First-principles data

(11-20) rhombohedral HfBaCCl surface (space group R3m, #160), d_slab = 3.6 Å | PET-OMat-S (machine-learned potential) | E_surf: 0.52 J m⁻²
orthorhombic Hg4Cd4SSeTe6 (space group Pmm2, #25) | Stillinger-Weber (force field) | bulk modulus: 45 GPa